First-principles data

1. Cu3Ag [P4/nmm], interstitial helium: r2SCAN volume occupied by a single inserted He atom 23.2 Å^3, net spin moment change of the simulation cell after inserting one helium atom 0.00 Bohr magnetons